DFT results

Compound & Space group & System & Theory & Result \\
\hline
trigonal Al9PtMoW & P312 & - & r2SCAN meta-GGA & a 4.924 angstrom; unit-cell parameter c 8.624 angstrom \\
orthorhombic Ir4ScLa2Sb3 & C222 & - & r2SCAN meta-GGA & a 6.139 angstrom; b-axis length 18.42 angstrom; unit-cell parameter c 11.42 angstrom \\
Heusler AlCu2Ti & - & substitutional Ta impurity at the Cu site, 1 in every 16 substituted & r2SCAN meta-GGA & a 6.024 angstrom; avg. dopant–NN distance (8 neighbors) 2.669 angstrom; change in cell volume per atom 2.223 % \\
Ni3AuSn6 & R-3m & - & r2SCAN meta-GGA & a 4.273 angstrom; unit-cell parameter c 37.60 angstrom; volumetric mass density 9.091 g/cc; average nearest-neighbor distance ⟨dNN⟩ 2.650 angstrom; smallest interatomic separation 2.613 angstrom \\